DFT results

low-density a-InGaZnO4 (ρ = 5.53 g/cm³), O atom (bonded to 3 In and 1 Ga; 3.08 Å from the defect) at interstitial H (charge -1; as a hydroxyl; nearest metals Zn at 2.4 Å, Zn at 2.4 Å, Ga at 2.5 Å, In at 2.9 Å and Ga at 2.9 Å)
functional: HSE06 on r2SCAN geometries
remark: such values missed their lab check; a learned potential made the glass; metals trap two of the electrons, and in HSE06 such forms are almost never as stable as charge +1; includes a lasting rearrangement of the glass
NQCC C_Q for ¹⁷O: -2.23 MHz